{"compound": "Cs2RbEuCl6", "space_group": "No. 166", "method": "r2SCAN+rVV10", "formation energy [eV per atom]": -2.35}
{"compound": "CaSc6Se8", "space_group": "Fm-3m", "method": "r2SCAN", "formation energy [eV per atom]": -1.92}
{"compound": "Nb12RuAl3", "space_group": "No. 47", "method": "r2SCAN", "formation energy [eV per atom]": -0.25}
{"compound": "Na3N", "space_group": "No. 62", "method": "r2SCAN", "formation energy [eV per atom]": 0.22}
{"compound": "PdPt2Sb2", "space_group": "No. 166", "method": "r2SCAN", "formation energy [eV per atom]": -0.42}
{"compound": "MgTi4Se8", "space_group": "No. 166", "method": "r2SCAN", "formation energy [eV per atom]": -1.33}
{"compound": "SrZnCo(PO4)2", "space_group": "No. 2", "method": "r2SCAN+U", "formation energy [eV per atom]": -2.51}
{"compound": "MnPdTe3", "space_group": "No. 6", "method": "r2SCAN+rVV10", "formation energy [eV per atom]": -0.29}